crystal & symmetry & method & result \\
\hline
Pd$_4$Au$_4$Sn & No. 139 & DFT-r2SCAN & Pd 4d electron count per atom (filled states) 9.4; centre of gravity of the occupied Pd 4d states with respect to the Fermi energy -2.35 eV; Au 5d electron count per atom (filled states) 9.7; centre of gravity of the occupied Au 5d states with respect to the Fermi energy -4.48 eV; Sn 5s electron count per atom (filled states) 1.5; centre of gravity of the occupied Sn 5s states with respect to the Fermi energy -7.81 eV \\
MnNiRuSn & No. 216 & DFT-r2SCAN & Sn 5s electron count per atom (filled states) 1.3; centre of gravity of the occupied Sn 5s states with respect to the Fermi energy -8.91 eV; Sn 5p electron count per atom (filled states) 3.0; centre of gravity of the occupied Sn 5p states with respect to the Fermi energy -4.38 eV \\
Zr$_4$AgIn$_3$ & No. 139 & DFT-r2SCAN & Zr 4d electron count per atom (filled states) 3.1; centre of gravity of the occupied Zr 4d states with respect to the Fermi energy -1.53 eV; Ag 4d electron count per atom (filled states) 9.7; centre of gravity of the occupied Ag 4d states with respect to the Fermi energy -5.08 eV; In 5s electron count per atom (filled states) 1.1; centre of gravity of the occupied In 5s states with respect to the Fermi energy -6.11 eV \\
LaZnGa$_2$ & No. 63 & DFT-r2SCAN & Ga 4s electron count per atom (filled states) 1.1; centre of gravity of the occupied Ga 4s states with respect to the Fermi energy -6.42 eV; Ga 4p electron count per atom (filled states) 2.3; centre of gravity of the occupied Ga 4p states with respect to the Fermi energy -2.72 eV \\
Y$_3$CuAg$_2$ & No. 123 & DFT-r2SCAN & Y 4d electron count per atom (filled states) 2.2; centre of gravity of the occupied Y 4d states with respect to the Fermi energy -1.87 eV; Cu 3d electron count per atom (filled states) 9.7; centre of gravity of the occupied Cu 3d states with respect to the Fermi energy -3.05 eV; Ag 4d electron count per atom (filled states) 9.7; centre of gravity of the occupied Ag 4d states with respect to the Fermi energy -5.28 eV \\
Rb4LiF6 & Cc & DFT-r2SCAN & Rb 4p electron count per atom (filled states) 6.0; occupied Rb 4p band centre relative to the VBM -7.78 eV; F 2p electron count per atom (filled states) 5.7; occupied F 2p band centre relative to the VBM -1.16 eV \\
Ti$_8$C$_3$As$_2$N$_3$ & No. 164 & DFT-r2SCAN & As 4p electron count per atom (filled states) 3.6; centre of gravity of the occupied As 4p states with respect to the Fermi energy -3.71 eV; N 2p electron count per atom (filled states) 4.2; centre of gravity of the occupied N 2p states with respect to the Fermi energy -5.33 eV \\
TiRhPdGe & I-4m2 & DFT-r2SCAN & Ge 4s electron count per atom (filled states) 1.4; centre of gravity of the occupied Ge 4s states with respect to the Fermi energy -9.70 eV; Ge 4p electron count per atom (filled states) 3.0; centre of gravity of the occupied Ge 4p states with respect to the Fermi energy -4.15 eV \\
SrBi & No. 194 & r²SCAN+rVV10 & Bi 6s electron count per atom (filled states) 1.8; centre of gravity of the occupied Bi 6s states with respect to the Fermi energy -10.06 eV; Bi 6p electron count per atom (filled states) 4.4; centre of gravity of the occupied Bi 6p states with respect to the Fermi energy -1.40 eV \\
CeAg3I8 & R-3m & r²SCAN+rVV10 & Ag 4d electron count per atom (filled states) 9.8; centre of gravity of the occupied Ag 4d states with respect to the Fermi energy -3.22 eV; Ce 5d electron count per atom (filled states) 2.1; Ce 4f electron count per atom (filled states) 1.1; centre of gravity of the occupied Ce 4f states with respect to the Fermi energy -1.10 eV; I 5p electron count per atom (filled states) 5.3 \\
Mg$_2$Pt$_3$Sb & No. 166 & DFT-r2SCAN & Pt 5d electron count per atom (filled states) 9.1; centre of gravity of the occupied Pt 5d states with respect to the Fermi energy -3.70 eV; Sb 5s electron count per atom (filled states) 1.6; centre of gravity of the occupied Sb 5s states with respect to the Fermi energy -10.99 eV; Sb 5p electron count per atom (filled states) 3.6; centre of gravity of the occupied Sb 5p states with respect to the Fermi energy -5.22 eV \\
Sr$_2$Ga$_5$Ge & No. 63 & DFT-r2SCAN & Ga 4s electron count per atom (filled states) 1.1; centre of gravity of the occupied Ga 4s states with respect to the Fermi energy -6.68 eV; Ga 4p electron count per atom (filled states) 2.3; centre of gravity of the occupied Ga 4p states with respect to the Fermi energy -3.28 eV; Ge 4s electron count per atom (filled states) 1.4; centre of gravity of the occupied Ge 4s states with respect to the Fermi energy -8.72 eV \\
BaCu$_4$Ge$_2$ & No. 65 & DFT-r2SCAN & Ba 5p electron count per atom (filled states) 6.0; centre of gravity of the occupied Ba 5p states with respect to the Fermi energy -13.62 eV; Cu 3d electron count per atom (filled states) 9.7; centre of gravity of the occupied Cu 3d states with respect to the Fermi energy -3.15 eV; Ge 4s electron count per atom (filled states) 1.7; centre of gravity of the occupied Ge 4s states with respect to the Fermi energy -8.50 eV \\
UTaB$_4$ & No. 191 & DFT-r2SCAN & B 2p electron count per atom (filled states) 2.4; centre of gravity of the occupied B 2p states with respect to the Fermi energy -5.19 eV \\
Ba6MgAg3 & P21/m & DFT-r2SCAN & Ba 5p electron count per atom (filled states) 6.0; centre of gravity of the occupied Ba 5p states with respect to the Fermi energy -14.63 eV; Ag 4d electron count per atom (filled states) 9.9; centre of gravity of the occupied Ag 4d states with respect to the Fermi energy -4.95 eV \\
CaLa$_2$I$_6$ & No. 12 & r²SCAN+rVV10 & La 5d electron count per atom (filled states) 2.1; La 4f electron count per atom (filled states) 0.2; occupied La 4f band centre relative to the VBM -2.18 eV; I 5p electron count per atom (filled states) 5.4; occupied I 5p band centre relative to the VBM -3.81 eV \\
CsPdI$_2$Br$_6$ & No. 5 & r²SCAN+rVV10 & Br 4p electron count per atom (filled states) 5.3; occupied Br 4p band centre relative to the VBM -2.34 eV \\
Zn$_2$In$_2$Se$_5$ & No. 160 & r²SCAN+rVV10 & Zn 3d electron count per atom (filled states) 10; occupied Zn 3d band centre relative to the VBM -7.01 eV; In 5s electron count per atom (filled states) 1.0; occupied In 5s band centre relative to the VBM -6.90 eV; In 5p electron count per atom (filled states) 1.6; Se 4p electron count per atom (filled states) 4.8 \\
YCuAl & P-62m & DFT-r2SCAN & Y 4d electron count per atom (filled states) 2.2; centre of gravity of the occupied Y 4d states with respect to the Fermi energy -2.10 eV; Cu 3d electron count per atom (filled states) 9.7; centre of gravity of the occupied Cu 3d states with respect to the Fermi energy -3.45 eV; Al 3p electron count per atom (filled states) 2.5; centre of gravity of the occupied Al 3p states with respect to the Fermi energy -2.51 eV \\
SrSO$_4$ & No. 63 & DFT-r2SCAN & S 3p electron count per atom (filled states) 1.2; occupied S 3p band centre relative to the VBM -5.90 eV; O 2p electron count per atom (filled states) 4.9; occupied O 2p band centre relative to the VBM -2.59 eV \\
La4Y5Sc2 & C2/m & DFT-r2SCAN & La 5d electron count per atom (filled states) 2.5; centre of gravity of the occupied La 5d states with respect to the Fermi energy -0.99 eV; La 4f electron count per atom (filled states) 0.1; centre of gravity of the occupied La 4f states with respect to the Fermi energy -0.53 eV; Y 4d electron count per atom (filled states) 1.9; centre of gravity of the occupied Y 4d states with respect to the Fermi energy -0.88 eV \\
CsCuZn$_2$Cl$_6$ & No. 15 & r²SCAN+rVV10 & Cs 5p electron count per atom (filled states) 6.0; occupied Cs 5p band centre relative to the VBM -7.72 eV; Cu 3d electron count per atom (filled states) 9.8; occupied Cu 3d band centre relative to the VBM -0.55 eV; Zn 3d electron count per atom (filled states) 10; occupied Zn 3d band centre relative to the VBM -6.96 eV \\
Ni$_5$RhSe$_8$ & No. 216 & DFT-r2SCAN & Ni 3d electron count per atom (filled states) 8.7; centre of gravity of the occupied Ni 3d states with respect to the Fermi energy -2.51 eV; Rh 4d electron count per atom (filled states) 8.1; centre of gravity of the occupied Rh 4d states with respect to the Fermi energy -2.70 eV; Se 4p electron count per atom (filled states) 4.4; centre of gravity of the occupied Se 4p states with respect to the Fermi energy -4.20 eV \\
YPd$_{15}$In$_4$ & No. 123 & DFT-r2SCAN & Y 4d electron count per atom (filled states) 2.0; centre of gravity of the occupied Y 4d states with respect to the Fermi energy -2.67 eV; Pd 4d electron count per atom (filled states) 9.3; centre of gravity of the occupied Pd 4d states with respect to the Fermi energy -2.47 eV; In 5s electron count per atom (filled states) 1.1; centre of gravity of the occupied In 5s states with respect to the Fermi energy -5.85 eV \\